HSE06 on r2SCAN geometries gives an O atom (bonded to 1 In, 1 Ga and 2 Zn; 3.26 Å from the defect) at an O vacancy holding one H (charge +1; as H on metal; the missing O was bonded to 1 In and 2 Zn; nearest metals Zn at 1.5 Å, Zn at 1.6 Å, In at 2.5 Å, Ga at 2.9 Å and Zn at 3.4 Å) in amorphous InGaZnO4 of low density (5.53 g/cm³) (remark: such values missed their lab check; a learned potential made the glass) a ¹⁷O NMR quadrupolar coupling parameter C_Q of -3.40 MHz.